DFT results

DFT (r2SCAN) run on BiSbTe3, sheet, two layers, parallel, Te over Te (remark: doubtful) finished: CBM depth below vacuum = 4.21 eV
PBE+D3(BJ) run on AsBiSe2Te, sheet (remark: doubtful) finished: CBM depth below vacuum = 4.86 eV
PBEsol0 run on S2W, sheet, bilayer, parallel stacking, S over W (remark: doubtful) finished: CBM depth below vacuum = 3.49 eV
SCAN run on BSb, sheet finished: CBM depth below vacuum = 4.19 eV
rev-vdW-DF2 run on Bi2SeTe2, sheet (remark: doubtful) finished: CBM depth below vacuum = 5.02 eV
PBEsol+D3(BJ) run on GaSe, sheet, bilayer, 180° twist, Se above a hollow site finished: CBM depth below vacuum = 4.07 eV
PBE+D3(BJ) run on PtS2, sheet, bilayer, parallel stacking, S over S finished: CBM depth below vacuum = 4.65 eV
DFT (LDA) run on SSeW, sheet, bilayer, parallel stacking, S over Se (remark: doubtful) finished: CBM depth below vacuum = 3.55 eV
PBE+rVV10L run on GaInSSe, sheet, bilayer, parallel stacking, Se over S (remark: doubtful) finished: CBM depth below vacuum = 4.97 eV
PBE+D3(BJ) run on CdBr2, sheet, two layers, parallel, Br over a deeper Br finished: CBM depth below vacuum = 4.13 eV
rev-vdW-DF2 run on BN, sheet, two layers, turned 180°, N over B finished: CBM depth below vacuum = 1.60 eV
DFT (LDA) run on ScSbTe3, sheet, two layers, turned 180°, Te over Te (remark: doubtful) finished: CBM depth below vacuum = 3.50 eV